Calculated properties

## ordered Ge0.875Sn0.125 (space group No. 31), V(Ge)^0 center (site 1 of 7), 32-atom cell
r²SCAN results
average outward breathing displacement of the defect's nearest neighbours: -0.474 Å
maximum displacement of a host atom from its unrelaxed position: 1.773 Å

## ScBiFe2O6 (space group R3), neutral Sc-on-Fe antisite (3-fold site), 40-atom cell
GGA-PBE results
average outward breathing displacement of the defect's nearest neighbours: 0.079 Å
maximum displacement of a host atom from its unrelaxed position: 0.083 Å

## cubic Na3SbSe4 (space group No. 217), V(Na)^0 center, 32-atom cell
GGA-PBEsol results
average outward breathing displacement of the defect's nearest neighbours: 0.083 Å
maximum displacement of a host atom from its unrelaxed position: 0.446 Å

## InGaAs2 (space group R3m), neutral In-on-Ga antisite (site 1 of 2), 32-atom cell
GGA-PBE results
average outward breathing displacement of the defect's nearest neighbours: 0.114 Å
maximum displacement of a host atom from its unrelaxed position: 0.122 Å

## Co4Al3Fe (space group No. 229), V(Co)^0 center, 32-atom cell
GGA-PBE results
average outward breathing displacement of the defect's nearest neighbours: -0.069 Å
maximum displacement of a host atom from its unrelaxed position: 0.072 Å

## Ba2TiTaO6 (space group No. 123), V(Ba)^0 center, 30-atom cell
GGA-PBEsol results
average outward breathing displacement of the defect's nearest neighbours: 0.038 Å
maximum displacement of a host atom from its unrelaxed position: 0.170 Å

## TaC (space group No. 186), V(C)^0 center (site 1 of 2), 32-atom cell
GGA-PBEsol results
average outward breathing displacement of the defect's nearest neighbours: -0.162 Å
maximum displacement of a host atom from its unrelaxed position: 0.235 Å

## LuBi2O4Cl (space group No. 123), V(Bi)^0 center, 32-atom cell
GGA-PBE results
average outward breathing displacement of the defect's nearest neighbours: 0.275 Å
maximum displacement of a host atom from its unrelaxed position: 0.287 Å

## CaMg4Hf (space group P-6m2), neutral Mg vacancy (site 2 of 3), 36-atom cell
GGA-PBE results
average outward breathing displacement of the defect's nearest neighbours: -0.104 Å
maximum displacement of a host atom from its unrelaxed position: 0.209 Å

## ordered AlP0.5As0.5 (space group No. 8), V(As)^0 center, under -3.6% of biaxial strain in the (11-20) plane ({110} on the underlying cubic axes), 36-atom cell
GGA-PBEsol results
average outward breathing displacement of the defect's nearest neighbours: -0.357 Å
maximum displacement of a host atom from its unrelaxed position: 0.545 Å

## tetragonal GeS2 (space group I-42d), neutral Ge vacancy, 30-atom cell
GGA-PBEsol results
average outward breathing displacement of the defect's nearest neighbours: -0.634 Å
maximum displacement of a host atom from its unrelaxed position: 0.962 Å

## Y2TaNbO8 (space group No. 5), Ta(Nb)^0 center, 48-atom cell
GGA-PBEsol results
average outward breathing displacement of the defect's nearest neighbours: 0.006 Å
maximum displacement of a host atom from its unrelaxed position: 0.033 Å